With isotropic Eliashberg theory in PBEsol, we obtain for LiPdTl2 [Fm-3m] a superconducting transition temperature from isotropic Eliashberg theory of 1.0 K. With r²SCAN+rVV10, we obtain for Nb4TaSb2Te2 [C2/m] a density of 9.01 g/cm3, a decomposition energy (negative if stable) of 10 meV per atom, a cohesive energy per atom of 5.48 eV per atom and a Fermi-level density of states of 0.51 per eV per atom. Calculations on Sn4P3 [R-3m] with r²SCAN+rVV10 yield a net spin moment of 0.00 μ_B/atom. With r²SCAN+rVV10, we obtain for Pb2RaCl6 [P-3m1] a lowest optic-mode frequency ω_opt,min of 24 cm^-1 and a highest vibrational frequency of 205 cm^-1. With r²SCAN+rVV10, we obtain for Li3TlHgTe3 [Pmm2] a lowest optic-mode frequency ω_opt,min of 6 cm^-1, a maximum zone-center phonon frequency with LO-TO splitting of 353 cm^-1 and a frequency of Tl vibrating in phase with its periodic images of 30 cm^-1. Calculations on Zr2NaSe3 [P-6m2] with DFT-PBEsol yield a density of 5.84 g/cm3 and a Fermi-level density of states of 0.71 per eV per atom. With r²SCAN+rVV10, we obtain for RbAuS [Cmcm] a net spin moment of 0.00 μ_B/atom. Calculations on SnTa5H4 [P-4m2] with DFT-r2SCAN yield a maximum zone-center phonon frequency without the nonanalytic correction of 1304 cm^-1, a lowest optic-mode frequency ω_opt,min of 68 cm^-1 and a frequency of H vibrating in phase with its periodic images of 1183 cm^-1. Calculations on TlGeClF2 [P21/m] with r²SCAN+rVV10 yield an E_form of -1.80 eV per atom. With DFT-r2SCAN, we obtain for Sr2BH4I3 [R3m] an E_form of -1.08 eV per atom. With DFT-r2SCAN, we obtain for SnLi3 [P63/mmc] a mean atomic volume of 20.4 Å3/atom. Calculations on GaCaBa2 [Cmcm] with DFT-PBE yield a density of 3.67 g/cm3, a decomposition energy (negative if stable) of 47 meV per atom, a cohesive energy per atom of 2.26 eV per atom and a Fermi-level density of states of 1.26 per eV per atom. With DFT-r2SCAN, we obtain for Nb2CSb [P63/mmc] (wavelength: 633, thickness: 10) a lowest of the three principal plasma energies of 4.40 eV, a R(633 nm) of 55 %, a quasi-static Q_LSPR (−ε1/ε2) at 633 nm of 0.07, a CIELAB L* of 79, a color coordinate a* of 0.00 and a colour coordinate b* of 5. Calculations on La2N [R-3m] with DFT-r2SCAN yield a net spin moment of 0.26 μ_B/atom. Calculations on Rb2W4O13 [Cmm2] with DFT-r2SCAN yield an ε∞ of 4.50, a lowest zone-center optical phonon frequency of 22 cm^-1, a maximum zone-center phonon frequency with LO-TO splitting of 988 cm^-1 and an average frequency of the IR-active modes of 26 cm^-1. With r²SCAN+rVV10, we obtain for Ag2GeS3 [Cmc21] (remark: without LO-TO splitting) a highest-frequency Γ mode without LO–TO splitting of 421 cm^-1.